Simulation summary

When LaGd3O6 (Pm) is calculated with r2SCAN (remark: doubtful: it includes the strain energy of another functional's geometry), the energy of formation is -3.7 eV/atom.
When L12 MnZn3 is calculated with rSCAN (remark: not the ground state), the net moment is 0.8 μB/atom.
We ran AM05 on MnBi (P63/mmc) (-1.2% biaxial strain in the (0001) plane) and found that its net moment is 1.7 μB/atom. In the lab, unstrained MnBi (low-temperature phase, P63/mmc) shows a saturation moment per atom of 1.98 μB.
We ran PBE on TiWO5 (Pmn2_1) (biaxially strained by +2.4% in the (001) plane, cell otherwise fixed) and found that its energy relative to the unstrained cell is 12.67 meV/atom and its mean in-plane stress, positive in tension is 6.099 GPa.
When Ni3Si (trinickel silicide) (Pm-3m) is calculated with PBEsol (remark: doubtful), the density of states within about 0.2 eV of the Fermi level is 0.453 states/eV per atom.
When In5B3N8 (Cmm2) is calculated with PBEsol, the mean electron mass is 0.11 m_e.
When Sc3InAl2N6 (C2) (-1% [001] uniaxial strain) is calculated with PET-OMat-S (machine-learned potential), the volume is 11 Å³/atom.
We ran vdW-DF-cx on ZrPCl (P-4m2) and found that its lowest optical phonon at the zone centre (negative if imaginary) is -62.31 cm⁻¹.
We ran MACE-MPA-0 (machine-learned potential) on WSiC2 (P63mc) and found that its elastic constant C44 is 79.89 GPa.
We ran r2SCAN on TiMo (Pm-3m) and found that its density of states within about 0.2 eV of the Fermi level is 1.715 states/eV per atom and its mean Fermi velocity is 4.266 10⁵ m/s.
When Y3Au3Sb4 (I-43d) is calculated with HSE06@PBE, the calculated band gap is 1.0 eV.
We ran PBEsol on B4AsN3 (P-43m) and found that its volume is 8 Å³/atom.
We ran PBE on K2NaScF6 (P4/mmm) ((110) in-plane biaxial strain of +0.8%) (remark: doubtful) and found that its mean electron mass is 4.61 m_e.
When GeSi2N4 (Cc) (+1.6% [100] uniaxial strain) is calculated with HSE06@PBE, the calculated band gap is 4.7 eV.
When BaCaHf2O6 (P4/mmm) is calculated with HSE06@PBE, the calculated smallest direct gap is 5.509 eV.
We ran r2SCAN on Nb2Se3 (P2_1/m) (biaxially strained by -1.5% in the (001) plane, cell otherwise fixed) and found that its density of states within about 0.2 eV of the Fermi level is 0.448 states/eV per atom, its energy relative to the unstrained cell is 5.577 meV/atom and its mean in-plane stress, positive in tension is -2.718 GPa.